orthorhombic CuMg14NiO16 [Pmmm, #47] by r²SCAN+U => max. atomic-sphere spin moment ms 1.65 μB
monoclinic Sc7Mg5 [Cm, #8] by r2SCAN => max. atomic-sphere spin moment ms 0.50 μB